Simulation summary

According to r2SCAN+rVV10 with HSE06 band edges, Pm-3m BaZrO3(100) on Cmcm InBr(010) has a barrier height for holes going from BaZrO3 to InBr of -2.46 eV and a barrier height for electrons going from InBr to BaZrO3 of 0.915 eV.
According to r²SCAN, thortveitite (scandium pyrosilicate) (space group C2/m, no. 12) has a bulk elastic modulus of 173 GPa.
According to r2SCAN+rVV10 with HSE06 band edges, PtS2/PtSeS bilayer (remark: this method failed a lab check: barrier for holes) has a barrier height for holes going from PtSeS to PtS2 of 0.185 eV.
At the r2SCAN+rVV10 level, WS2/ZrSe2 bilayer shows an E_bind of 15.8 meV Å⁻², an interlayer spacing of 3.41 Å and an interfacial dipole step ΔV of -0.0568 eV.